| formula | symmetry | theory | result |
|---|---|---|---|
| CrTi3Se6 | R-3 | DFT (r2SCAN) | average Cr Bader charge 1.14 e; average Ti Bader charge 1.64 e; average Se Bader charge -1.01 e |
| Zn3Au4 | Im-3m | DFT (r2SCAN) | formation energy from the elements -0.17 eV atom⁻¹ |
| Y3CoNi8 | R-3m | DFT (r2SCAN) | 4d-projected electron count per Y site in the occupied bands 2.3; barycentre of the filled part of the Y 4d band referenced to the Fermi energy -2.62 eV; 3d-projected electron count per Co site in the occupied bands 7.8; barycentre of the filled part of the Co 3d band referenced to the Fermi energy -1.96 eV; 3d-projected electron count per Ni site in the occupied bands 8.9; barycentre of the filled part of the Ni 3d band referenced to the Fermi energy -1.94 eV |
| IrPtTe6 | R-3 | r2SCAN+rVV10 | elastic stiffness C11 143 GPa; elastic stiffness C12 44.7 GPa; elastic stiffness C13 58.7 GPa; elastic stiffness C33 111 GPa; elastic stiffness C44 31.4 GPa; elastic stiffness C14 7.4 GPa |
| C28H38Cl2Cu2N2P2PtS2 | P-1 | r2SCAN+rVV10 | convex hull distance ΔE_hull 208 meV atom⁻¹; cohesive energy per atom 4.55 eV atom⁻¹; crystal density 1.87 g/cm^3; formation energy with SOC -0.073 eV atom⁻¹ |
| PdP2O7 | P2_1/c | r2SCAN shifted to the HSE06 gap | calculated absorption onset energy minus bandgap 0.28 eV; lowest photon energy with direct absorption coefficient α_dir ≥ 10 μm⁻¹ 3.19 eV; direct absorption coefficient at 589 nm 0.00 per μm; ideal solar cell efficiency for a 0.5 μm thick absorber with direct absorption only 5.5 % |
| AuNpI6 | C2/m | r2SCAN+rVV10 | Fermi-level DOS projected onto Au 5d orbitals (per eV per Au atom) 0.39; Fermi-level DOS projected onto Np 6d orbitals (per eV per Np atom) 0.006; Fermi-level DOS projected onto Np 5f orbitals (per eV per Np atom) 0.24; Fermi-level DOS projected onto I 5p orbitals (per eV per I atom) 0.21 |
| La3SbI3 | I4_132 | r2SCAN+rVV10 | magnitude of the Sb quadrupole coupling constant 15.0 MHz; highest Sb NQR frequency 4.51 MHz; V_zz at the I nucleus 6.68 ×10²¹ V/m²; EFG asymmetry (I) 0.07; magnitude of the I quadrupole coupling constant 111 MHz; highest I NQR frequency 33.3 MHz |
| Ag2Pd6S | Fm-3m | hybrid DFT (HSE06) | calculated VBM–CBM gap 0.00 eV |
| Au2Mg9Ca | I4_1/amd | DFT (r2SCAN) | ρλ figure of merit along the worst transport axis 29.3 ×10⁻¹⁶ Ω m² |
| InTlO3 | R-3 | DFT (r2SCAN) | ab-plane hole mass 4.1 mₑ; c-axis hole effective mass 3.0 mₑ |
| RuNiLa2B2N2 | P-4m2 | DFT (r2SCAN) | ρλ figure of merit along the worst transport axis 29.1 ×10⁻¹⁶ Ω m² |